* Zr2NiPdSn2 (space group Pm): r2SCAN volume per atom 20.2 Å³/atom
* Cr4ZnGeC2 (space group P-6m2): r2SCAN volume per atom 12.0 Å³/atom
* CsK2CeI8 (space group P2/m): r2SCAN+rVV10 volume per atom 42.5 Å³/atom
* Bi3MnS6 (space group P2_1/m): r2SCAN volume per atom 24.7 Å³/atom
* SrSn4Se6 (space group P1): r2SCAN+rVV10 volume per atom 29.6 Å³/atom
* Cs3Rb2ReO6 (space group C2/m): r2SCAN volume per atom 20.5 Å³/atom
* Li2MnCl5 (space group Cm): r2SCAN+U volume per atom 23.4 Å³/atom
* Fr2LiYBr6 (space group Fm-3m): r2SCAN+rVV10 volume per atom 33.5 Å³/atom
* BaRuIrP2 (space group I-4m2): r2SCAN volume per atom 20.0 Å³/atom
* Ba3NiC4 (space group C2/m): r2SCAN volume per atom 21.1 Å³/atom
* Ti2VSb (space group Ama2): r2SCAN volume per atom 16.9 Å³/atom
* GaCrTiO6 (space group P4_2nm): r2SCAN+U volume per atom 9.9 Å³/atom